formula & space group & theory & remark & magnetization M [μB per atom] \\
\hline
trigonal NbIn$_7$S$_2$ & P$\bar{3}$m1, trigonal & r2SCAN & - & 0.00 \\
monoclinic CaBi$_2$O$_4$ & C2/c, monoclinic & r2SCANh & - & 0.00 \\
triclinic H$_2$Se$_4$O$_9$ & P$\bar{1}$, triclinic & r2SCAN+rVV10 & - & 0.00 \\
HoLuF6 & Fm-3m & r2SCAN0 & 4f moments left out & 0.00 \\
orthorhombic B$_3$N$_3$H$_2$ & Pmmn, orthorhombic & r2SCAN+rVV10 & - & 0.00 \\
rhombohedral WMo$_2$Se$_2$S$_4$ & R3m, rhombohedral & HSE06+D3 & - & 0.00 \\
Ca2ZnAs2 & Cmc21 & HSE06 & - & 0.00 \\
orthorhombic ScMo$_2$C$_2$H & Immm, orthorhombic & PBEsol & - & 0.00 \\
hexagonal ZnBe$_2$Te$_3$ & P6$_3$mc, hexagonal & r2SCAN & - & 0.00 \\
orthorhombic Ba$_2$GaNbN$_4$ & Cmc2$_1$, orthorhombic & HSE06 & - & 0.00 \\
trigonal Mg$_3$B$_4$O & P$\bar{3}$m1, trigonal & r2SCAN & - & 0.00 \\
Ta3Mo4Re2Fe & P4/mmm & r2SCAN & - & 0.32 \\
413 MAX phase AlTi$_4$N$_3$ & - & PBEsol & - & 0.00 \\
Ru6Au7Ge2Si3 & P4/mmm & r2SCAN & - & 0.00 \\
hexagonal BaCu$_3$Te$_3$ & P6$_3$/m, hexagonal & r2SCAN+rVV10 & - & 0.00 \\
rhombohedral MgPdO$_3$ & R3c, rhombohedral & r2SCAN & - & 0.00 \\